Formula  Case  Theory  Remark  Result
aqueous-phase reaction between H2O2 and Te(GeH3)(GeH2OH) forming H2O and Te(GeH3)(OGeH2OH)  undissociated molecules at 1 mol/L in pure water, no explicit solvent  ωB97M-V/SMD//B3LYP-D4  checked against only a few measurements  change in Gibbs energy on reaction at 25 °C -234.6 kJ/mol; electronic reaction energy -248.2 kJ/mol
the aqueous reaction HF + Si(NH2)3(NHSiF3) → SiF3(NH2) + SiF(NH2)3  undissociated molecules at 1 mol/L in pure water, no explicit solvent  DLPNO-CCSD(T)/CBS//B3LYP-D4 plus ωB97M-V/SMD solvation  checked against only a few measurements; the continuum hydrates HF too weakly  change in Gibbs energy on reaction at 25 °C -83.6 kJ/mol
aqueous-phase reaction between H2O2 and Si(OH)(GeH3)3 forming H2O and Si(OH)(GeH3)2(OGeH3)  undissociated molecules at 1 mol/L in pure water, no explicit solvent  DLPNO-CCSD(T)/CBS//B3LYP-D4 plus ωB97M-V/SMD solvation  checked against only a few measurements  change in Gibbs energy on reaction at 25 °C -451.6 kJ/mol
aqueous-phase reaction between NH3 and GeH2(GeH3)2 forming H2 and GeH(NH2)(GeH3)2  undissociated molecules at 1 mol/L in pure water, no explicit solvent  r2SCAN-D4/SMD//B3LYP-D4  checked against only a few measurements  change in Gibbs energy on reaction at 25 °C 30.6 kJ/mol
aqueous reaction Si(OH)2(OSiH3)(C(CH3)3) + HF → SiF(OH)2(C(CH3)3) + SiH3(OH)  undissociated molecules at 1 mol/L in pure water, no explicit solvent  PBE0-D3(BJ)/SMD//B3LYP-D4  checked against only a few measurements; the continuum hydrates HF too weakly  change in Gibbs energy on reaction at 25 °C -32.2 kJ/mol
reaction H3PO4 + SiF3(OGe(OH)3) → SiF3(OP(O)(OH)2) + Ge(OH)4 in aqueous solution  undissociated molecules at 1 mol/L in pure water, no explicit solvent  PBE0-D3(BJ)/SMD//B3LYP-D4  checked against only a few measurements  change in Gibbs energy on reaction at 25 °C 20.2 kJ/mol
aqueous-phase reaction between H2O2 and Ge(OH)(GeH3)2(SiH3) forming H2O and Ge(OH)(GeH3)2(OSiH3)  undissociated molecules at 1 mol/L in pure water, no explicit solvent  DLPNO-CCSD(T)/CBS//B3LYP-D4 plus ωB97M-V/SMD solvation  checked against only a few measurements  change in Gibbs energy on reaction at 25 °C -450.0 kJ/mol
the aqueous reaction H2O + [Si(OH)3(OAl(OH)3)]⁻ → Si(OH)4 + [Al(OH)4]⁻  undissociated molecules at 1 mol/L in pure water, no explicit solvent  PBE0-D3(BJ)/SMD//B3LYP-D4  checked against only a few measurements  change in Gibbs energy on reaction at 25 °C 25.4 kJ/mol
reaction HCl + Si(OH)3(OSiF(OH)2) → SiFCl(OH)2 + Si(OH)4 in aqueous solution  undissociated molecules at 1 mol/L in pure water, no explicit solvent  DLPNO-CCSD(T)/CBS//B3LYP-D4 plus ωB97M-V/SMD solvation  checked against only a few measurements  change in Gibbs energy on reaction at 25 °C 21.2 kJ/mol
aqueous-phase reaction between H2O and Zr(OH)3(NHZrF3) forming Zr(OH)3(NH2) and ZrF3(OH)  undissociated molecules at 1 mol/L in pure water, no explicit solvent  ωB97M-V/SMD//B3LYP-D4  checked against only a few measurements  change in Gibbs energy on reaction at 25 °C -63.1 kJ/mol; electronic reaction energy -55.1 kJ/mol
aqueous-phase reaction between HF and GeCl2(OH)(OGeH3) forming GeH3(OH) and GeFCl2(OH)  undissociated molecules at 1 mol/L in pure water, no explicit solvent  DLPNO-CCSD(T)/CBS//B3LYP-D4 plus ωB97M-V/SMD solvation  checked against only a few measurements; the continuum hydrates HF too weakly  change in Gibbs energy on reaction at 25 °C -4.8 kJ/mol
the aqueous reaction CH3C(O)OOH + GeHF(SiH3)2 → CH3COOH + GeHF(SiH3)(OSiH3)  undissociated molecules at 1 mol/L in pure water, no explicit solvent  r2SCAN-D4/SMD//B3LYP-D4  checked against only a few measurements  change in Gibbs energy on reaction at 25 °C -428.8 kJ/mol
the aqueous reaction HF + Si(OH)3(CH2SiH3) → SiH3(CH3) + SiF(OH)3  undissociated molecules at 1 mol/L in pure water, no explicit solvent  DLPNO-CCSD(T)/CBS//B3LYP-D4 plus ωB97M-V/SMD solvation  checked against only a few measurements; the continuum hydrates HF too weakly  change in Gibbs energy on reaction at 25 °C -131.2 kJ/mol
transformation of CH3COOH + Si(OH)3(NH2) into Si(OH)3(OC(O)(CH3)) + NH3 with H2O as the solvent  undissociated molecules at 1 mol/L in pure water, no explicit solvent  r2SCAN-D4/SMD//B3LYP-D4  checked against only a few measurements  change in Gibbs energy on reaction at 25 °C -22.6 kJ/mol
the aqueous reaction HF + Si(SiH3)3(SiH2OH) → SiH2F(OH) + SiH(SiH3)3  undissociated molecules at 1 mol/L in pure water, no explicit solvent  ωB97M-V/SMD//B3LYP-D4  checked against only a few measurements; the continuum hydrates HF too weakly  change in Gibbs energy on reaction at 25 °C -138.2 kJ/mol; electronic reaction energy -127.9 kJ/mol
aqueous-phase reaction between HF and Si(OH)2(OSiH3)(CH2CH2CF3) forming SiH3(OH) and SiF(OH)2(CH2CH2CF3)  undissociated molecules at 1 mol/L in pure water, no explicit solvent  PBE0-D3(BJ)/SMD//B3LYP-D4  checked against only a few measurements; the continuum hydrates HF too weakly  change in Gibbs energy on reaction at 25 °C -28.3 kJ/mol
aqueous-phase reaction between S(O)2(OH)(OOH) and GeH2(GeH3)2 forming H2SO4 and GeH(OH)(GeH3)2  undissociated molecules at 1 mol/L in pure water, no explicit solvent  r2SCAN-D4/SMD//B3LYP-D4  checked against only a few measurements  change in Gibbs energy on reaction at 25 °C -362.7 kJ/mol
aqueous-phase reaction between H2O and GeH2F(GeH3) forming GeH4 and GeH2F(OH)  undissociated molecules at 1 mol/L in pure water, no explicit solvent  DLPNO-CCSD(T)/CBS//B3LYP-D4 plus ωB97M-V/SMD solvation  checked against only a few measurements  change in Gibbs energy on reaction at 25 °C -12.3 kJ/mol
the aqueous reaction HCl + Zn(OH)(OSn(OH)3)(H2O)2 → SnCl(OH)3 + Zn(OH)2(H2O)2  undissociated molecules at 1 mol/L in pure water, no explicit solvent  ωB97M-V/C-PCM//B3LYP-D4  checked against only a few measurements  change in Gibbs energy on reaction at 25 °C -40.7 kJ/mol
aqueous-phase reaction of Ga(OH)2(NHGa(OH)2(H2O))(H2O) with HCl to give Ga(OH)2(NH2)(H2O) and GaCl(OH)2(H2O)  undissociated molecules at 1 mol/L in pure water, no explicit solvent  LC-ωPBE-D3(BJ)/SMD//B3LYP-D4  checked against only a few measurements  change in Gibbs energy on reaction at 25 °C -73.8 kJ/mol
reaction HCl + Si(OH)3(OGa(OH)2(H2O)) → Si(OH)4 + GaCl(OH)2(H2O) in aqueous solution  undissociated molecules at 1 mol/L in pure water, no explicit solvent  ωB97M-V/C-PCM//B3LYP-D4  checked against only a few measurements  change in Gibbs energy on reaction at 25 °C -45.1 kJ/mol
the aqueous reaction HBr + Al(OH)2(SbH2)(H2O) → AlBr(OH)2(H2O) + SbH3  undissociated molecules at 1 mol/L in pure water, no explicit solvent  PBE0-D3(BJ)/SMD//B3LYP-D4  checked against only a few measurements  change in Gibbs energy on reaction at 25 °C -114.2 kJ/mol
reaction HF + Si(OH)3(OGa(OH)2(H2O)) → Si(OH)4 + GaF(OH)2(H2O) in aqueous solution  undissociated molecules at 1 mol/L in pure water, no explicit solvent  DLPNO-CCSD(T)/CBS//B3LYP-D4 plus ωB97M-V/SMD solvation  checked against only a few measurements; the continuum hydrates HF too weakly  change in Gibbs energy on reaction at 25 °C -27.5 kJ/mol
aqueous-phase reaction between H2O and SiH(OH)(AsH2)(SiH3) forming Si(OH)2(AsH2)(SiH3) and H2  undissociated molecules at 1 mol/L in pure water, no explicit solvent  DLPNO-CCSD(T)/CBS//B3LYP-D4 plus ωB97M-V/SMD solvation  checked against only a few measurements  change in Gibbs energy on reaction at 25 °C -76.4 kJ/mol